DFT results

According to PBEsol, SnTe (P63/mmc) (started as wurtzite) has a median photon energy hν for optical transitions of 1.427 eV and an energy relative to the NiAs-type phase of 117.3 meV atom⁻¹. At the r2SCAN level, α-titanium (P63/mmc) (+1% biaxial strain parallel to (11-20), zero out-of-plane strain) shows an average DOS within approximately ±0.2 eV of the Fermi level of 0.964 states/eV per atom, an average band velocity magnitude at E_F of 2.911 10⁵ m/s, an E_strained − E_unstrained of 1.768 meV atom⁻¹ and a half-trace of the in-plane stress tensor (compression negative) of 2.593 GPa. At the PBE0 level, Cd2Mg2Se3Te (P3m1) shows a calculated VBM–CBM gap of 2.0 eV. At the PBEsol level, ScCo2TaO6 (R3) (remark: doubtful: the cells may be in different spin or electronic states, so their differences needn't come from the stated change) shows a calculated VBM–CBM gap of 0.2 eV. According to HSEsol+SOC, ZrCdAl2 (P4/mmm) has a Θ_D (elastic) of 446.9 K. At the BEEF-vdW level, Cu5PO4Te (P4/nmm) shows a lowest ω_opt(Γ) (< 0 if imaginary) of -28.86 cm-1. At the MS2 level, PtAuPb2 (P-3m1) shows a mean atomic volume of 23 Å3/atom. According to HSE03, Fe3Ni7 (C2/m) has a calculated VBM–CBM gap of 0.0 eV. At the PBEsol level, Co8ZnInAl6 (Fmmm) shows a mass density of 7.216 g/cm3, a ⟨d_NN⟩ of 2.445 Å, a lattice parameter along the a axis of 5.706 Å, a unit-cell parameter b of 8.110 Å, a lattice constant c of 16.18 Å and a mean Zn-site bond distance (CN = 8) of 2.500 Å. According to rev-vdW-DF2, VW3Se8 (Pmm2) has a mean atomic volume of 20 Å3/atom. According to PBEsol, LiNbCoAl (F-43m) has a conduction-band effective mass of 0.27 m0. According to rev-vdW-DF2, Sn2VS3Te3 (P3m1) has a ΔH_f of -0.3 eV/atom. At the DD-RSH-CAM level, C2HCl5 (P21/c) shows a calculated VBM–CBM gap of 9.1 eV. At the r2SCAN level, S (C2/c) shows a conduction-band effective mass of 0.54 m0. According to r2SCAN, Cd2SeTe (P-4m2) (+3% strain along [100], no Poisson relaxation) has a lowest ω_opt(Γ) (< 0 if imaginary) of 39.98 cm-1. At the r²SCAN+SOC level, Co2O (Pnnm) shows an average DOS within approximately ±0.4 eV of the Fermi level of 0.891 states/eV per atom, a maximum atom-resolved spin moment of 2.027 μ_B and a largest orbital moment magnitude on any atom of 0.084 μ_B.